Calculated properties

CoNi₃SiGe₃ (space group Pm, no. 6), neutral antisite silicon on the nickel sublattice (next to 2 Co, 4 Ge, 2 Ni and 2 Si), cell size N_atoms = 32 / r²SCAN / density of states within about 0.4 eV of the Fermi level 0.347 states/eV per atom
PbSi₂GeSn₂ (space group P3m1, no. 156) / PBE+SOC / density of states within about 0.4 eV of the Fermi level 0.068 states/eV per atom
TiTaSi₄ (space group F222, no. 22), molybdenum substitutional on titanium, on 1 of 6 sublattice sites / revPBE / density of states within about 0.4 eV of the Fermi level 0.323 states/eV per atom
WIr₃O₈ (space group Cmmm, no. 65) / GGA-PBEsol / density of states within about 0.4 eV of the Fermi level 0.439 states/eV per atom
NbW₃Se₈ (space group P-6m2, no. 187), arsenic substitutional on selenium (site 2 of 4), on 1 of 24 sublattice sites / r²SCAN / density of states within about 0.4 eV of the Fermi level 0.329 states/eV per atom
ThGeSe (space group I4/mmm, no. 139) / LAK (remark: doubtful) / density of states within about 0.4 eV of the Fermi level 0.155 states/eV per atom
B2 NiGa (space group Pm-3m, no. 221) / revPBE / density of states within about 0.4 eV of the Fermi level 0.471 states/eV per atom
SiGe₂C (space group P-4m2, no. 115), indium substitutional on silicon, on 1 of 8 sublattice sites / GGA-PBE / density of states within about 0.4 eV of the Fermi level 0.170 states/eV per atom